Simulation summary

1. monoclinic Nb6C5 (space group C2/m): r²SCAN average energy of the filled Nb d states -4.08 eV